When Co(Me-amd)2 adsorbed on Co/Si-terminated CoSi(100) precovered with 6.4 Cl per nm² (1.56 nm² cell, Me-amd: N,N'-dimethylacetamidinate) is calculated with optB88-vdW//rev-vdW-DF2 (remark: the same calculation in rev-vdW-DF2 missed its lab check on clean surfaces), the shift in adsorption energy vs. the clean surface (positive if weaker) is 2.01 eV.